Computed values

HSE06 hybrid DFT predicts that AlIn7As8 (R3m, #160) has a calculated VBM–CBM gap of 0.6 eV.